First-principles data

[PBE+D3(BJ)] gallium bismuth oxide GaBiO4 (space group P3_121, No. 152): average volume per atom = 16 Å³ per atom
[DFT (r2SCAN)] silver chromium hafnium sulfide AgCrHfS4 (space group P2/m, No. 10): computed band gap = 0.6 eV
[MS2] Ga2AlBAs4 (space group Pm, No. 6), -0.75% strain applied along the [100] axis: directionally averaged hole effective mass (harmonic mean) = 0.177 m_0
[DFT (PBE)] Dy3Ni6Ga2 intermetallic (space group Im-3m, No. 229): cell parameter a = 8.874 Å; vs lab value: a = 8.862 Å (Ce3Ni6Si2 type)